DFT results

Task: estimate the HSE06 ΔSCF on r2SCAN+rVV10 geometries result for a C atom (in C6H18N3Si; bonded to 3 H and N; C-N 1.49 Å) of reacted SiH(NMe2)3 (split into C6H18N3Si (on N and Si) and H (on N)) on bare β-Si3N4 (0001) surface (surface coverage 0.67 nm⁻²) (remark: its lab check passed, but had no case like this; the surface is metastable, as it has a lower form; other products may be lower).
Answer: core-level C 1s binding energy (from the vacuum level of the adsorbate-free surface, calibrated to one measured line) 290.53 eV

Q: What does r2SCAN meta-GGA give for an O atom (bonded to 3 In at 2.07 to 2.18 Å) in a-InZnO (In:Zn = 2:1) (pristine, quenched model 6) (remark: such values missed their lab check; a learned potential made the glass)?
A: The quadrupole coupling C_Q of ¹⁷O is 1.68 MHz and the field-gradient asymmetry η is 0.89.

Q: What does r2SCAN+rVV10 give for the band of the C-H stretch of CH3 bonded to N (the higher in wavenumber of 2 such; 2 modes per cell) at the reacting site before the step NMe2* → NMe* + CH3* (earlier: NMe2 is adsorbed alone) on bare (0001)-oriented Ru (in-plane cell area of 1.0 nm²) (remark: not checked against measurements)?
A: The infrared intensity (per cell, field normal to the surface) is 52 km/mol.

Task: estimate the HISS result for B on Ga's site next to a vacancy of As in zinc-blende GaAs (F-43m) (net spin 0 μB at charge +1 and 1 μB at charge 0, in a metastable form at charge 0) (remark: such values missed their lab check).
Answer: relaxation energy (charge +1, from the geometry of charge 0) 0.22 eV, Huang Rhys factor (charge +1, from the geometry of charge 0) 8.4, effective phonon energy (charge +1, along the +1/0 configuration coordinate) 26 meV, relaxation energy (charge 0, from the geometry of charge +1) 0.16 eV, Huang Rhys factor (charge 0, from the geometry of charge +1) 6.7 and effective phonon energy (charge 0, along the +1/0 configuration coordinate) 23 meV

Q: What does LDA on r2SCAN+rVV10 geometries give for a wurtzite AlN(0001) thin-film capacitor with its top and bottom Pt(111) electrodes shorted together (8 cation planes thick, fcc Pt strained to fit the film, single domain, with 1/3 O added for each outermost cation at its top interface, polarized away from the top interface) (remark: not checked against measurements; an electrode reconstructed; an interface reacted; an electrode reconstructed in the reference capacitor; includes any change in the interface's reconstruction)?
A: The energy change from the stoichiometric interface (relative to O2 at 0 K, uncorrected) is -2.57 eV per O added.

Q: What does r2SCAN on HSE06 geometries give for Mn replacing Zr in baddeleyite (zirconia) (charge 0, spin 3/2, about C1 symmetry, nucleus: O with 1 Mn at 1.93 Å and 2 Zr at 2.18 to 2.21 Å, 1.93 Å from the atom with the most spin)?
A: The quadrupole coupling eQVzz/h of ¹⁷O is -5.38 MHz and the net spin on the atom (in its Voronoi cell) is 0.015 electrons.

Q: What does RPBE on rescaled r2SCAN geometries give for an unsupported nanowire of diameter 2.04 nm with its axis along [010], made of nickel monosilicide (NiSi) (No. 62) (92-atom Ni46Si46 repeat unit) (remark: this method missed its lab check on elements' work functions)?
A: The work function is 4.56 eV.

Q: What does r2SCAN with half a core hole give for an O atom (neighbours Ga at 1.82 Å (which has 4 O), Ga at 1.89 Å (4 O), Ga at 2.12 Å (5 O); 2.59 Å from the defect) at an O vacancy (charge 0; the missing O was bonded to 3 Ga; nearest metals Ga at 1.4 Å, Ga at 1.7 Å, Ga at 2.1 Å, Ga at 3.1 Å and Ga at 3.6 Å) in a-InGaO (In:Ga = 1:5) (remark: such values missed their lab check; a learned potential made the glass)?
A: The shift of the onset of the O K-edge absorption (relative to the same atom without the defect) is -1.58 eV and the shift of the centroid of the O K-edge absorption (relative to the same atom without the defect) is -0.20 eV.

Task: estimate the DD-PBE0 on HSE06 geometries result for F on C's site next to Ti on Si's site in 4H-SiC (P63mc) (4H polytype, charge 0, spin 1/2, on the hexagonal site of Si and the quasi-cubic site of C, about Cs symmetry, nucleus: Si with 4 C at 1.88 to 1.90 Å, 5.21 Å from the atom with the most spin, mean of 2 alike).
Answer: net spin on the atom (in its Voronoi cell) 0.012 electrons

Task: estimate the HSE06 ΔSCF on r2SCAN+rVV10 geometries result for a surface Ti atom (bonded to 5 O, and to Cl of the adsorbate; 1.6 Å below the adsorbate-free surface's top heavy atom; one of 3 alike) beside intact adsorbed HfCl4 on TiO2(001) (anatase, hydroxylated, terminal OH at 4.7 nm⁻²) (surface coverage 0.78 nm⁻²) (remark: its lab check passed, but had no case like this; the real surface's full reconstruction is left out; less sure for a transition metal in a compound).
Answer: core-level Ti 2p3/2 binding-energy shift (relative to the substrate's own line) -0.23 eV

Q: What does PBE0-D3(BJ)/SMD//B3LYP-D4 give for SiF3-Si(SiH3)(GeH3)2 as a SiGe cluster model, Si-Si bond oxidized by HO2⁻(aq) (multistep oxidation in 1 M etchant with 3 extra explicit solvent waters) (remark: this method missed its lab check; the change with temperature is unreliable)?
A: The log10 of the Eyring rate per bond in s⁻¹ (80 °C, 1 mol/L of etchant) is 6.9.

Q: What does HSE06-D3(BJ)//r2SCAN+rVV10 give for the reaction Al* + F* + H2O(g) → Al(OH)* + HF(g) at a top Al atom (originally bonded to 3 F and 3 O) on fluorinated α-phase Al2O3(0001) with 10.2 F per square nanometre (surface: rebuilt, cell area: 1.37 nm²) (remark: not checked against measurements; the surface has many rebuilt forms, and lower ones may exist)?
A: The reaction energy of the ligand's uptake is -0.24 eV.

Task: estimate the r2SCAN meta-GGA result for a substitutional C dopant paired with a substitutional N dopant in germanium (Ge) (at the measured lattice, charge -3, C1 symmetry, local vibrational mode: the highest of 5, mainly a stretch of C-N).
Answer: isotope shift of the harmonic wavenumber (¹⁵N in place of ¹⁴N at the defect's N) -28.1 cm-1 and isotope shift of the harmonic wavenumber (¹³C in place of ¹²C at the defect's C) -31.7 cm-1

Q: What does r2SCAN+rVV10 give for polar o-Hf0.5Zr0.5O2 with 3.12% of the cations replaced by Sr and 1.56% of the O sites left vacant as compensation ((001) film, +3% biaxial strain, Zr16Hf15SrO63 SQS cell, homogeneous polarization switching via Pbcm with O crossing the cation planes)?
A: The volume per cation site (at the transition state) is 33.96 Å³ and the calculated band gap (at the transition state) is 3.33 eV.

Q: What does rev-vdW-DF2 give for the band of the Si-O stretch of OH bonded to Si (mixed with the bend of OH bonded to Si; motion of the slab's own bonds; the lower in wavenumber of 2 such; one mode per cell) at the reacting site after the step O-HfCl3* + H2O2 → O-HfCl2(OOH)* + HCl (earlier: HfCl4 binds at O-H and loses Cl as HCl) on α-cristobalite SiO2(101) surface with 4.9 single silanol groups per nm² (in-plane cell area of 1.6 nm²) (remark: such values missed their lab check in r2SCAN+rVV10; the product may have lower forms)?
A: The harmonic wavenumber is 879 cm-1.

Q: What does rev-vdW-DF2 on r2SCAN+rVV10 geometries give for one Se atom on free-standing monolayer h-BN with a four-atom hole (one N and its three neighbours) (remark: barely checked against measurements; bonds of the sheet break open)?
A: The energy relative to an adatom on the pristine sheet (at its deepest site) is -4.39 eV.